At the r²SCAN level, tetragonal CoRh₅ (space group No. 123) shows a bare plasma frequency ω_pl of 6.12 eV, a root mean square (RMS) electron velocity on the Fermi surface of 4.10 ×10⁵ m/s, a product of resistivity and mean free path of 5.82 ×10⁻¹⁶ Ω m², a smallest intraband plasma frequency of 3.67 eV, a largest principal plasma frequency of 7.03 eV and a ρ_0λ along the best axis of 4.47 ×10⁻¹⁶ Ω m².
At the r²SCAN level, monoclinic Zr₂Fe₂GeSiC (space group No. 8) shows a bare plasma frequency ω_pl of 2.36 eV, a root mean square (RMS) electron velocity on the Fermi surface of 3.29 ×10⁵ m/s, a product of resistivity and mean free path of 30.9 ×10⁻¹⁶ Ω m², a smallest intraband plasma frequency of 2.12 eV, a largest principal plasma frequency of 2.52 eV and a ρ_0λ along the best axis of 27.8 ×10⁻¹⁶ Ω m².
According to r²SCAN, rhombohedral Sc₄Ni₂IrCu (space group No. 166) has a bare plasma frequency ω_pl of 4.76 eV, a root mean square (RMS) electron velocity on the Fermi surface of 5.09 ×10⁵ m/s, a product of resistivity and mean free path of 11.6 ×10⁻¹⁶ Ω m², a smallest intraband plasma frequency of 4.72 eV, a largest principal plasma frequency of 4.78 eV and a ρ_0λ along the best axis of 11.5 ×10⁻¹⁶ Ω m².
At the r2SCAN+rVV10 level, orthorhombic La₅CoBi₂ (space group No. 55) shows a bare plasma frequency ω_pl of 1.68 eV, a root mean square (RMS) electron velocity on the Fermi surface of 2.27 ×10⁵ m/s, a product of resistivity and mean free path of 43.0 ×10⁻¹⁶ Ω m², a smallest intraband plasma frequency of 1.15 eV, a largest principal plasma frequency of 2.04 eV and a ρ_0λ along the best axis of 30.4 ×10⁻¹⁶ Ω m².